DFT results

Crystal & Space group & System & Method & Remark & Result & experiment \\
\hline
Fe2GaB2 & #141 & - & r²SCAN & - & maximum local moment m_max 1.56 Bohr magnetons; saturation magnetic polarisation Js 0.77 T; spin polarization ratio at the Fermi energy (absolute value) 85 %; energy of the lowest non-ferromagnetic order relative to the ferromagnetic state 46.2 meV per magnetic atom & - \\
Ti4Co7Ge (10-11) surface & #164 & - & r²SCAN & - & vacuum work function 3.74 eV & - \\
Cs3Li2CuTe3 & #59 & - & HSE06+D3 & - & calculated smallest direct band-gap energy Eg,dir 2.31 eV; calculated band gap including spin-orbit coupling 1.99 eV; D_calc 5.13 g/cm^3; energy relative to competing phases 19 meV per atom & - \\
Cd2OF2 & Ibca & - & HSE & - & calculated band gap 2.80 eV & - \\
CsRbSn2P2 (10-10) surface & #156 & - & r²SCAN & may be polar & E_surf 0.41 J m⁻² & - \\
Cs2NaGaAs2 & #72 & - & HSE06+D3 & - & net magnetization 0.00 Bohr magnetons per atom & - \\
Cs2SnGeS4 & #2 & - & r²SCAN+rVV10 & - & D_calc 3.63 g/cm^3; E_coh per atom 3.62 eV/atom & - \\
Hf4H & #156 & - & r²SCAN & - & calculated band gap 0.00 eV & - \\
BaSr2La3Te6 & P-4m2 & - & GGA-PBEsol & - & D_calc 5.95 g/cm^3; energy relative to competing phases 44 meV per atom; density of states at the Fermi level 0.44 per eV per atom & - \\
Pb12Ti11TcO35F & P1 & - & r²SCAN & - & bulk modulus B0 77 GPa & - \\
Zr3WReOsSi3 & Pm & (011) surface & r²SCAN & - & E_surf 2.72 J m⁻² & - \\
Sr2CuAsTe & #194 & - & r²SCAN+rVV10 & - & elastic shear modulus 35 GPa; Young's modulus (Y) 86 GPa & - \\
Fe4Pd4B (101) surface & #139 & - & RPBE & - & RPBE adsorption energy of O -0.16 eV & - \\
Li4RhH4 & I4/m & - & r²SCAN & - & D_calc 2.81 g/cm^3; energy relative to competing phases -16 meV per atom; E_coh per atom 2.80 eV/atom; density of states at the Fermi level 0.12 per eV per atom & density 2.707 g/cm³ (tetragonal, single crystal, single-crystal X-ray diffraction) \\
In3Al11O18 & #155 & - & r²SCAN+rVV10 & with most of the surface rearranged & average surface energy of the equilibrium crystal shape 0.94 J m⁻²; percentage of total facet area from the dominant form in the equilibrium morphology 49 %; flatness of the equilibrium crystal habit 2; equilibrium crystal shape (ECS) elongation 1; ECS sphericity 0.81; formation energy E_f of 5 nm NPs -2.869 eV/atom & - \\
Re2FeNi12Ir8B6 & Fm-3m & (111) surface & r²SCAN & on the ReB3 side of (111), O next to Re, H to Ir and Re & activation barrier Ea for H2O(ads) dissociation calculated with the r2SCAN functional 0.60 eV; TS energy for H2O bond scission calculated with the r2SCAN meta-GGA -0.06 eV & - \\